Simulation summary

According to DFT (r2SCAN), a neutral Ga vacancy (site 1 of 2) in CaGa4 (P-1) (25-atom cell) has a near-Fermi-level density of states (DOS, window half-width ≈ 0.4 eV) of 0.250 states/eV per atom.
According to hybrid DFT (HSE06), the La-Rh-Pd-Ga compound LaRhPdGa2 (No. 129) has a near-Fermi-level density of states (DOS, window half-width ≈ 0.2 eV) of 0.415 states/eV per atom.